{"compound": "crystalline CrTi/amorphous ZrO2 interface", "method": "r2SCAN meta-GGA", "remark": "a learned potential made the glass; this method failed its lab check", "effective work function [eV]": 3.607}
{"compound": "interface of CdTe with Hg0.5Zn0.0625Mg0.4375Te on CdTe(110)", "method": "HSE06 with spin–orbit coupling", "electron barrier from the first layer into the second [eV]": -0.235, "hole barrier from the first layer into the second [eV]": 0.013, "calculated first layer's gap [eV]": 1.266, "calculated second layer's gap [eV]": 1.044}
{"compound": "YSi (111) (Cmcm) covered by NbIr3 (110) (Pm-3m)", "method": "r2SCAN+rVV10", "work of separation [J/m²]": 4.32, "shortest distance across [Å]": 2.35, "contact potential [eV]": 0.96}
{"compound": "crystalline Nb3TiN4 on amorphous HfO2 with 7 O/nm² between them", "method": "r2SCAN with HSE06 band edges", "remark": "a learned potential made the glass; doubtful", "hole barrier [eV]": 2.483}
{"compound": "RuO2 (100) (P4_2/mnm) covered by Ni2Si (001) (Pnma)", "method": "r2SCAN+rVV10", "work of separation [J/m²]": 2.94, "shortest distance across [Å]": 1.64, "contact potential [eV]": -0.85}
{"compound": "Pm-3m ScPt3(110) on Fm-3m CrN(100)", "method": "r2SCAN+rVV10", "shortest distance across [Å]": 2.08, "interface dipole [eV]": 1.14}
{"compound": "Sr3P2O8 (0001) (R-3m) covered by YFeO3 (110) (Pnma)", "method": "r2SCAN+rVV10", "work of separation [J/m²]": 1.44, "shortest distance across [Å]": 2.30, "interface dipole [eV]": 1.30}
{"compound": "I4/mmm TiAl3(101) on Fm-3m AcH2(111)", "method": "r2SCAN+rVV10", "work of separation [J/m²]": 1.95, "shortest distance across [Å]": 1.88, "contact potential [eV]": 2.15}
{"compound": "AgCl (110) (Fm-3m) covered by Ag2O (110) (Pn-3m)", "method": "r2SCAN+rVV10", "work of separation [J/m²]": 0.95, "shortest distance across [Å]": 2.22, "interface dipole [eV]": -0.76}
{"compound": "RuAl(110) on Sr-ended SrZrO3(010) (orthorhombic perovskite structure)", "method": "r2SCAN+rVV10", "remark": "this method failed a lab check: a work of adhesion's change between two substrates", "work of separation [J/m²]": 0.99, "work of adhesion (at most twice the metal's surface energy) [J/m²]": 0.99, "contact angle [degrees]": 129}
{"compound": "Y2O3 (110) (Ia-3) covered by Si3Ge (112) (P-4m2) [diamond structure (110)]", "method": "r2SCAN+rVV10", "work of separation [J/m²]": 1.93, "shortest distance across [Å]": 1.68, "interface dipole [eV]": 2.71}
{"compound": "BeTe (110) (F-43m) covered by CaCl2 (100) (Pnnm)", "method": "r2SCAN+rVV10", "work of separation [J/m²]": 0.48, "shortest distance across [Å]": 2.00, "interface dipole [eV]": 0.23}
{"compound": "Ni5Ge3 (100) (C2)/MgF2 (110) (P4_2/mnm) stack", "method": "r2SCAN+rVV10 with HSE06 band edges", "remark": "this method failed a lab check: a barrier's change between two metals on one substrate", "electron barrier [eV]": 2.74, "hole barrier [eV]": 6.89}
{"compound": "Sc3Si5 contact on Si (001), with interfacial P", "method": "r2SCAN with HSE06 band edges", "remark": "this method failed its lab check", "electron barrier [eV]": 0.03, "hole barrier [eV]": 1.09}
{"compound": "NiSb (10-10) (P6_3/mmc)/NaMgAs (001) (P4/nmm) stack", "method": "r2SCAN+rVV10 with HSE06 band edges", "remark": "this method failed a lab check: a barrier's change between two metals on one substrate", "electron barrier [eV]": 1.24, "hole barrier [eV]": 0.52}
{"compound": "Im-3m W(110) on P-4m2 CdZnTe2(100) [zincblende (110)]", "method": "r2SCAN+rVV10", "shortest distance across [Å]": 2.78, "interface dipole [eV]": 1.23}